Computed values

Sc$_2$Fe$_2$Ge$_3$ (Cmcm) / PBEsol / atomic volume: 16 Å3/atom
ordered GeSe$_{0.5}$Te$_{0.5}$ (Cm) / r²SCAN (remark: doubtful) / effective mass of electrons: 0.21 m0
IrRuNiSi$_3$ (Pm) / MACE-MPA-0 (machine-learned potential) / atomic volume: 13 Å3/atom
SnPSe2 (P21/m) / SevenNet-l3i5 (machine-learned potential) (remark: without LO-TO splitting) / highest-frequency Γ mode without LO–TO splitting: 377 cm^-1
Y3ZrRh4 (P4/mmm), +1% biaxial strain in the (001) plane / r²SCAN / atomic volume: 20 Å3/atom
LaMnPdSb$_2$ (P4/nmm) / SevenNet-0 (machine-learned potential) / lowest zone-center optical phonon frequency (negative if imaginary): -29.47 cm^-1
K$_5$CuAs$_2$ (R$\bar{3}$m) / HSE06 / E$_{form}$: -0.4 eV/atom
Zr$_3$Pt$_2$NiGe$_3$ (P3m1), (11$\bar{2}$0) in-plane biaxial strain of +0.5% / r2SCAN-L / calculated electronic band gap: 0.8 eV
ordered Sc$_2$S$_{0.5}$Se$_{2.5}$ (C2/m), +0.8% [100] uniaxial strain / N12 / average DOS within approximately ±0.2 eV of the Fermi level: 0.137 states/eV per atom
ordered K$_3$Zn$_{0.5}$Cd$_{0.5}$H$_5$ (I$\bar{4}$2m) / LDA / calculated electronic band gap: 3.3 eV
ordered Ta$_{0.25}$Nb$_{0.75}$B (Pm$\bar{3}$m), +1.6% [110] uniaxial strain / SG4 / average DOS within approximately ±0.2 eV of the Fermi level: 0.218 states/eV per atom / strain-induced change in total energy: 3.379 meV/atom / stress along the uniaxial loading direction (positive for tension): 5.675 GPa
Nb$_3$MoSe$_2$Te$_6$ (P3m1), -1.5% strain along [1$\bar{1}$00], no Poisson relaxation / r2SCAN+rVV10 / average DOS within approximately ±0.4 eV of the Fermi level: 0.647 states/eV per atom / strain-induced change in total energy: 2.353 meV/atom / stress along the uniaxial loading direction (positive for tension): -1.758 GPa
Hf$_2$NbTe$_6$ (P$\bar{3}$1m), P$\bar{3}$1m-ordered, unlike-pair fraction 67% / r2SCAN+D3(BJ) / calculated electronic band gap: 0.0 eV
TiTe$_2$ (P6$_3$/mmc) / RPA@r2SCAN / E$_{form}$: -0.7 eV/atom; vs experiment: TiTe2 (P-3m1): formation enthalpy -50.9 kcal/mol
Ru$_5$Ni$_2$Si$_2$Ge$_2$ (P3m1) / MACE-MPA-0 (machine-learned potential) / single-crystal elastic constant C44: 14.54 GPa / Poisson's ratio ν$_H$ in the Hill approximation: 0.428 / isotropic aggregate V$_P$: 5.412 km s⁻¹ / transverse wave speed c$_T$ in a polycrystalline solid: 1.924 km s⁻¹ / Debye temperature derived from elastic moduli: 271.9 K
MgZn$_3$Hg$_2$S$_2$Se$_4$ (Cm) / TM / effective mass of electrons: 0.10 m0